Simulation summary

[r2SCAN meta-GGA] TiNbRu2 (space group #123), substitutional vanadium impurity at the Nb site, 1/8 substitution (remark: doubtful: the cells may differ in a second way, such as a distortion that only some of them made, so their differences needn't come from the stated change): mean distance from the doped site to its 14 nearest neighbours = 2.850 Å